DFT results

crystal & symmetry & system & method & remark & result \\
\hline
clean anatase TiO$_2$(101) surface & - & surface Ti atom (bonded to 5 O, and to N of the adsorbate; 0.7 Å below the adsorbate-free surface's top heavy atom) beside intact adsorbed benzotriazole, coverage 0.86 per nm² & HSE06 ΔSCF on r2SCAN+rVV10 geometries & its lab check passed, but had no case like this; less sure, as electrons probably drifted into a level that the hole pulls down; less sure for a transition metal in a compound & titanium 2p3/2 core-electron binding energy shift (ΔCEBE) from the same level in the substrate -0.02 eV \\
tetragonal SrTiO3 & I4/mcm & Ir on Ti's site, net spin 1 μB at charge 0 and 0 μB at charge -1 & DD-r2SCAN & depends on the cell's size; may include a distortion of the host itself & (0/-) thermodynamic transition level above the valence band edge 2.10 eV; (0/-) thermodynamic transition level below the conduction band edge 1.65 eV \\
monoclinic zirconium oxide & - & defect pair of a vacancy on the O sublattice and an Y atom occupying a Zr lattice site (V$_{O}$–Y$_{Zr}$), charge 0, spin 1/2, on the O site with 3 Zr at a mean 2.09 Å, about C1 symmetry, nucleus: O with 3 Zr at 2.11 to 2.30 Å and 1 Y at 2.29 Å, 4.52 Å from the atom with the most spin & PBEsol on HSE06 geometries & - & isotropic part of the ¹⁷O hyperfine tensor -3.91 MHz; axial component of the ¹⁷O hyperfine tensor, (A∥ − A$_{iso}$)/2 -2.96 MHz; e²qQ/h for ¹⁷O 1.39 MHz; spin density integrated over the atom's Voronoi cell 0.045 electrons \\
InMe3 adsorbed on amorphous Si3N4 with 4.3 F and 4.3 NH per nm² & - & coverage 0.86 per nm², intact & RPBE-D3//r2SCAN+rVV10 & not checked against measurements; one small patch, and a learned potential made the glass; the surface is metastable, as it has a lower form & adsorption energy (negative if bound) -0.67 eV \\
abstraction SiHCl$_3$(g) + GeH$_3$(g) → SiHCl$_2$(g) + GeH$_3$Cl(g) & - & - & ωB97X-D3(BJ) & - & reacting Si-Cl bond length in reactant 1 2.03 Å; Mayer bond index for the Si-Cl bond that reacts in the first reactant 1.22; q$_{Hirshfeld}$(Si) in the first reactant 0.35 e \\
α-quartz silicon dioxide & P3$_2$21 & defect pair of a S atom occupying an O lattice site and a C atom occupying an O lattice site (S$_{O}$–C$_{O}$), in its lowest form at each charge & hybrid DFT (HSE06) & the supercell may bias an open shell's anisotropy; not checked against measurements & ΔE$_f$ (q = +1, E$_F$ = E$_{VBM}$) at a hydrostatic volume change ΔV/V$_0$ = -1.5% 2 meV; ΔE$_f$ (q = +1, E$_F$ = E$_{VBM}$) at a hydrostatic volume change ΔV/V$_0$ = +1.5% 13 meV; E$_{form}$(ε$_{biax}$ = -2%) − E$_{form}$(ε$_{biax}$ = 0), (001) plane, q = +1, E$_F$ = E$_V$ -56 meV; E$_{form}$(ε$_{biax}$ = +2%) − E$_{form}$(ε$_{biax}$ = 0), (001) plane, q = +1, E$_F$ = E$_V$ 137 meV; strain-induced shift in formation energy for the lowest-energy defect orientation, uniaxial stress along [100], -1% strain, q = +1, E$_F$ = E$_{VBM}$ -45 meV; strain-induced shift in formation energy for the lowest-energy defect orientation, uniaxial stress along [100], +1% strain, q = +1, E$_F$ = E$_{VBM}$ -11 meV \\
silicon (Si) & - & Mo at a substitutional site (Mo$_{Si}$), charge -1, 1 unpaired electron & r2SCAN + T-matrix & not checked against measurements; leaves out scattering by the defect's spin or reorientation; sensitive to a small gap between the defect's levels & lowest resonant phonon-scattering frequency, sharp or broad, from the scattering phase shifts 2.6 THz \\
(2×1)-reconstructed Ge(100) surface with each dimer atom capped by a single H & - & etch step (*Ge)2(*GeH)GeH + HF(g) → (*Ge)2GeHF + *GeH2 (HF breaking the Ge-Ge dimer bond), 1.28 nm² cell & rev-vdW-DF2//r2SCAN+rVV10 & r2SCAN+rVV10 missed its lab check on barriers & activation barrier relative to the adsorbed reactants 1.28 eV \\
monoclinic HfO2 & P21/c & Ti on Hf's site next to Y on Hf's site, charge 0, spin 1/2, about C1 symmetry, nucleus: Hf with 7 O at 2.01 to 2.28 Å, 2.16 Å from the atom with the most spin & PBEsol on HSE06 geometries & a lower, rearranged state exists; the isotropic part lacks core polarization & isotropic hyperfine coupling constant of ¹⁷⁷Hf -12.1 MHz; ¹⁷⁷Hf anisotropic hyperfine parameter b (A∥ = a + 2b) 0.80 MHz \\
the aqueous cleavage of the Zn-O bond of Zn(OH)(H2O)2-OIn(OH)2(H2O) (a cluster model of an oxide of In, Ga, Zn or Sn, such as IGZO or ITO) by H3PO4 & - & 3 further explicit waters, etchant at 1 mol/L, a path on which the metal first binds the new group & B3LYP-D4/C-PCM & this method missed its lab check; a lower path may exist; the metal has fewer neighbors than in many solids, so may react far more easily than its film; the metal may hold too few waters; ωB97M-V's barriers on metals are below measured ones; forms with a further bridge, which can be much lower, were left out & ΔG(lower → upper point) at T = 25 °C using the barrier-determining pair from ωB97M-V 41.5 kJ/mol \\
GaAs (110) surface, otherwise clean & - & reaction C2H5* + H* → C2H6(g) (recombinative desorption) at two bonded surface atoms (Ga-C2H5 and As-H), 1.35 nm² cell & transition-state theory on RPBE//r2SCAN+rVV10 & r2SCAN+rVV10 missed its lab check on barriers; a higher saddle may lie on the way & decadic logarithm of the kinetic constant for passing over the barrier, k in s⁻¹, at 400 °C 2.6; decadic logarithm of the kinetic constant for passing over the barrier, k in s⁻¹, at 550 °C 4.5; decadic logarithm of the kinetic constant for passing over the barrier, k in s⁻¹, at 700 °C 5.8 \\
the reaction Cu(dmap)2* → Cu(CH3N(CH3)CH2CH(CH2)O)(dmap)* + H* on Al-terminated θ-CuAl2(001) precovered with 5.5 C2H5 per nm² & - & 1.83 nm² cell, dmap: 1-dimethylamino-2-propoxide & harmonic transition-state theory on RPBE//rev-vdW-DF2 & the surface itself rearranges; the layer rearranges into a higher form than its reference, and a lower one may exist; may be too fast, as any rise to the separated fragments isn't counted & base-10 logarithm of the reaction probability per incident gas molecule at 300 °C, if not blocked by the layer -46.7 \\